DFT results

Task: estimate the SevenNet-l3i5 (machine-learned potential) result for Ca2Au6Sb (P-3m1, #164).
Answer: C44 19.52 GPa, ν (Hill average) 0.430, vL (polycrystal) 2.769 km/s, transverse sound velocity vt of the polycrystalline aggregate 0.971 km/s and Debye temperature from elastic constants 116.2 K

Task: estimate the MACE-MPA-0 (machine-learned potential) result for Sc4RhInGa2 (R-3m, #166).
Answer: C44 28.37 GPa, ν (Hill average) 0.310, vL (polycrystal) 4.532 km/s, transverse sound velocity vt of the polycrystalline aggregate 2.378 km/s and Debye temperature from elastic constants 294.4 K

Q: What does MACE-MPA-0 (machine-learned potential) give for Fe4Ni5 (I4/mmm, #139)?
A: The C44 is 117.4 GPa, the ν (Hill average) is 0.312, the vL (polycrystal) is 5.841 km/s, the transverse sound velocity vt of the polycrystalline aggregate is 3.053 km/s and the Debye temperature from elastic constants is 451.4 K.

Task: estimate the PET-OMat-S (machine-learned potential) result for CsCaInBr6 (P312, #149).
Answer: C44 4.22 GPa, ν (Hill average) 0.325, vL (polycrystal) 2.160 km/s, transverse sound velocity vt of the polycrystalline aggregate 1.100 km/s and Debye temperature from elastic constants 105.1 K

Task: estimate the PBEsol result for Hf2Rh2Au (P4/mbm, #127).
Answer: C44 68.63 GPa, ν (Hill average) 0.387, vL (polycrystal) 4.056 km/s, transverse sound velocity vt of the polycrystalline aggregate 1.740 km/s and Debye temperature from elastic constants 226.4 K

Q: What does SevenNet-l3i5 (machine-learned potential) give for Y3Zn2Ga (C2/m, #12)?
A: The C44 is 19.90 GPa, the ν (Hill average) is 0.339, the vL (polycrystal) is 4.082 km/s, the transverse sound velocity vt of the polycrystalline aggregate is 2.013 km/s and the Debye temperature from elastic constants is 236.7 K.

Task: estimate the PET-OMat-S (machine-learned potential) result for SrNi4P2 (P42/mnm).
Answer: C44 89.01 GPa, ν (Hill average) 0.276, vL (polycrystal) 5.802 km/s, transverse sound velocity vt of the polycrystalline aggregate 3.229 km/s and Debye temperature from elastic constants 447.7 K

Q: What does SevenNet-0 (machine-learned potential) give for GdAgSi (P-62m, #189)?
A: The C44 is 37.87 GPa, the ν (Hill average) is 0.333, the vL (polycrystal) is 4.054 km/s, the transverse sound velocity vt of the polycrystalline aggregate is 2.030 km/s and the Debye temperature from elastic constants is 247.0 K.

Q: What does HSE06 give for chalcopyrite magnesium silicon arsenide (I-42d, #122)?
A: The C44 is 47.38 GPa, the ν (Hill average) is 0.290, the vL (polycrystal) is 5.534 km/s, the transverse sound velocity vt of the polycrystalline aggregate is 3.009 km/s and the Debye temperature from elastic constants is 349.7 K.

Q: What does PET-OMat-S (machine-learned potential) give for MoRh3Al2 (P4/mmm, #123)?
A: The C44 is 144.0 GPa, the ν (Hill average) is 0.263, the vL (polycrystal) is 6.409 km/s, the transverse sound velocity vt of the polycrystalline aggregate is 3.636 km/s and the Debye temperature from elastic constants is 500.6 K.

Q: What does PBEsol give for Ba3Sr3Ge2O2 (R-3m, #166)?
A: The C44 is 34.76 GPa, the ω_max(Γ) of the simulation cell is 338.4 cm-1, the ν (Hill average) is 0.207, the vL (polycrystal) is 4.223 km/s, the transverse sound velocity vt of the polycrystalline aggregate is 2.565 km/s and the Debye temperature from elastic constants is 278.9 K.

Q: What does SevenNet-l3i5 (machine-learned potential) give for K2HfH6 (P-62m)?
A: The C44 is 14.56 GPa, the ν (Hill average) is 0.228, the vL (polycrystal) is 3.735 km/s, the transverse sound velocity vt of the polycrystalline aggregate is 2.217 km/s and the Debye temperature from elastic constants is 315.8 K.

Task: estimate the PET-OMAD-S (machine-learned potential) result for ScAgGa (P-6m2, #187).
Answer: C44 38.46 GPa and ν (Hill average) 0.280

Q: What does PBEsol give for Ba2Y2Ge2O (I4/mmm, #139)?
A: The C44 is 21.20 GPa, the ν (Hill average) is 0.222, the vL (polycrystal) is 4.090 km/s, the transverse sound velocity vt of the polycrystalline aggregate is 2.446 km/s and the Debye temperature from elastic constants is 270.1 K.

Q: What does PET-MAD-S 1.6 (machine-learned potential) give for SrCu3 (P63/mmc, #194)?
A: The C44 is 14.53 GPa, the ν (Hill average) is 0.296, the vL (polycrystal) is 4.066 km/s, the transverse sound velocity vt of the polycrystalline aggregate is 2.188 km/s and the Debye temperature from elastic constants is 269.4 K.

Task: estimate the MACE-MPA-0 (machine-learned potential) result for Na2TlNbO4 (I-42m, #121) (remark: doubtful: it relaxed to a cell whose proportions differ from the given one's by over 8%).
Answer: C44 6.65 GPa, ν (Hill average) 0.394, vL (polycrystal) 2.714 km/s, transverse sound velocity vt of the polycrystalline aggregate 1.135 km/s and Debye temperature from elastic constants 145.9 K

Q: What does PET-OMat-S (machine-learned potential) give for NiAgCu2 (R-3m, #166)?
A: The C44 is 39.28 GPa, the ν (Hill average) is 0.345, the vL (polycrystal) is 4.629 km/s, the transverse sound velocity vt of the polycrystalline aggregate is 2.252 km/s and the Debye temperature from elastic constants is 319.4 K.

Task: estimate the HSE06 result for AgAlSiSe4 (I-4, #82).
Answer: C44 28.23 GPa, ν (Hill average) 0.262, vL (polycrystal) 3.659 km/s, transverse sound velocity vt of the polycrystalline aggregate 2.078 km/s and Debye temperature from elastic constants 235.7 K

Q: What does MACE-MPA-0+D3(BJ) (machine-learned potential) give for InAsO4 (I41/amd)?
A: The C44 is 53.69 GPa, the ν (Hill average) is 0.338, the vL (polycrystal) is 5.954 km/s, the transverse sound velocity vt of the polycrystalline aggregate is 2.949 km/s and the Debye temperature from elastic constants is 425.1 K.

Q: What does PBEsol give for KTaO3 (P4mm)?
A: The C44 is 99.59 GPa, the ν (Hill average) is 0.239, the vL (polycrystal) is 7.263 km/s, the transverse sound velocity vt of the polycrystalline aggregate is 4.253 km/s and the Debye temperature from elastic constants is 602.4 K.
As measured, KTaO3 (Pm-3m) has a Poisson's ratio of 0.27. As measured, KTaO3 (cubic perovskite, Pm-3m) has a Debye temperature of 594 K (from elastic constants, low-temperature limit).

Q: What does r2SCAN+D3(BJ) give for GaTe (R-3m)?
A: The C44 is 9.59 GPa and the ν (Hill average) is 0.227.

Task: estimate the MACE-MPA-0 (machine-learned potential) result for Nb2Ni (P4/nmm).
Answer: C44 60.17 GPa, ν (Hill average) 0.343, vL (polycrystal) 5.659 km/s, transverse sound velocity vt of the polycrystalline aggregate 2.764 km/s and Debye temperature from elastic constants 368.4 K

Task: estimate the PET-OMat-S (machine-learned potential) result for RuRh8 (I4/mmm).
Answer: C44 179.9 GPa, ν (Hill average) 0.253, vL (polycrystal) 6.059 km/s, transverse sound velocity vt of the polycrystalline aggregate 3.486 km/s and Debye temperature from elastic constants 478.1 K

Q: What does MACE-MPA-0 (machine-learned potential) give for BaAu2GaAl (P4/nmm)?
A: The C44 is 16.10 GPa, the ν (Hill average) is 0.349, the vL (polycrystal) is 3.072 km/s, the transverse sound velocity vt of the polycrystalline aggregate is 1.478 km/s and the Debye temperature from elastic constants is 172.6 K.

Task: estimate the SevenNet-l3i5 (machine-learned potential) result for Fe5Sb4 (I4/m, #87) (remark: doubtful: it relaxed to a cell whose proportions differ from the given one's by over 8%).
Answer: C44 34.36 GPa, ν (Hill average) 0.340, vL (polycrystal) 3.374 km/s, transverse sound velocity vt of the polycrystalline aggregate 1.662 km/s and Debye temperature from elastic constants 215.1 K

Q: What does Stillinger-Weber (force field) give for Cd8TeSe4S3 (P3m1, #156)?
A: The C44 is 30.33 GPa, the ω_max(Γ) of the simulation cell is 355.9 cm-1, the formation energy referenced to the P3m1 phases of Cd2SeS and Cd2TeSe is 4.498 meV per atom, the ν (Hill average) is 0.252, the vL (polycrystal) is 4.236 km/s and the transverse sound velocity vt of the polycrystalline aggregate is 2.441 km/s.

Q: What does HISS give for SrVAlS4 (P4/nbm, #125)?
A: The C44 is 13.68 GPa, the maximum atom-resolved spin moment is 1.837 μB, the ν (Hill average) is 0.283, the vL (polycrystal) is 4.697 km/s, the transverse sound velocity vt of the polycrystalline aggregate is 2.583 km/s and the Debye temperature from elastic constants is 296.9 K.

Task: estimate the EAM (force field) result for Ni5Pt4 (I4/mmm, #139).
Answer: C44 80.96 GPa, ω_max(Γ) of the simulation cell 249.5 cm-1, ν (Hill average) 0.374, vL (polycrystal) 4.179 km/s, transverse sound velocity vt of the polycrystalline aggregate 1.877 km/s and Debye temperature from elastic constants 272.7 K

Task: estimate the SevenNet-0 (machine-learned potential) result for Hf3Ru2Ni (P4/mmm).
Answer: C44 24.68 GPa, ν (Hill average) 0.449, vL (polycrystal) 3.862 km/s, transverse sound velocity vt of the polycrystalline aggregate 1.178 km/s and Debye temperature from elastic constants 156.0 K

Q: What does PBEsol give for normal spinel nickel aluminum oxide?
A: The C44 is 94.95 GPa, the maximum atom-resolved spin moment is 1.531 μB and the ν (Hill average) is 0.381.

Q: What does MACE-MPA-0 (machine-learned potential) give for Ru4FeGa5 (P4/mmm, #123)?
A: The C44 is 78.27 GPa, the ν (Hill average) is 0.295, the vL (polycrystal) is 5.111 km/s, the transverse sound velocity vt of the polycrystalline aggregate is 2.754 km/s and the Debye temperature from elastic constants is 381.0 K.

Task: estimate the PET-OMat-S (machine-learned potential) result for Ni7Ge (P-6m2, #187).
Answer: C44 48.89 GPa and ν (Hill average) 0.349